First-principles data

formula & case & functional & remark & common logarithm of an upper bound on the high-pressure-limit rate constant in s⁻¹ at 200 °C & common logarithm of an upper bound on the high-pressure-limit rate constant in s⁻¹ at 300 °C & common logarithm of an upper bound on the high-pressure-limit rate constant in s⁻¹ at 400 °C \\
\hline
the gas-phase reaction Nb(nPr)Cl4 → NbCl4 + nPr & - & a collision-limit estimate on PBE0-D3(BJ) & not checked against measurements & 3.5 & 6.4 & 8.4 \\
the gas-phase reaction [InMeCl2]2 → 2 InMeCl2 & - & a collision-limit estimate on CCSD(T)//PBE0-D3(BJ) & not checked against measurements & 3.7 & 6.3 & 8.1 \\
gas-phase reaction PbI3 → PbI2 + I & - & a collision-limit estimate on r²SCAN-D4//PBE0-D3(BJ) & not checked against measurements & 7.9 & 9.3 & 10.4 \\
the gas-phase reaction ZnH(NH2) → ZnH + NH2 & - & a collision-limit estimate on ωB97M-V//PBE0-D3(BJ) & not checked against measurements & -22.3 & -15.4 & -10.6 \\
gas-phase reaction ZrCp2Cl2 → ZrCpCl2 + Cp & - & a collision-limit estimate on r²SCAN-D4//PBE0-D3(BJ) & not checked against measurements & -17.3 & -10.7 & -6.0 \\
the gas-phase reaction [AlH2(SH)]2 → 2 AlH2(SH) & - & a collision-limit estimate on ωB97M(2)//PBE0-D3(BJ) & not checked against measurements & 2.2 & 5.1 & 7.1 \\
gas-phase reaction BiCl2(NHtBu) → BiCl2 + NHtBu & - & a collision-limit estimate on ωB97M-V//PBE0-D3(BJ) & not checked against measurements & -3.9 & 0.3 & 3.2 \\
the gas-phase reaction W(NEtMe)6 → W(NEtMe)5 + NEtMe & - & a collision-limit estimate on r²SCAN-D4//PBE0-D3(BJ) & not checked against measurements & -0.5 & 3.5 & 6.2 \\
gas-phase reaction [GaH]2 → 2 GaH & - & a collision-limit estimate on PBE0-D3(BJ) & not checked against measurements & 1.6 & 4.0 & 5.7 \\
gas-phase reaction AlMe3(thf) → AlMe3 + THF & thf: tetrahydrofuran & a collision-limit estimate on r²SCAN-D4//PBE0-D3(BJ) & not checked against measurements & 8.1 & 9.8 & 11.0 \\
gas-phase reaction ZnCl2(NH2Me) → ZnCl2 + MeNH2 & - & a collision-limit estimate on PBE0-D3(BJ) & not checked against measurements & 5.9 & 7.7 & 9.0 \\
gas-phase reaction ScCl2I → ScCl2 + I & - & a collision-limit estimate on ωB97M-V//PBE0-D3(BJ) & not checked against measurements; unsure, as CCSD(T) disagrees & -20.1 & -13.8 & -9.3 \\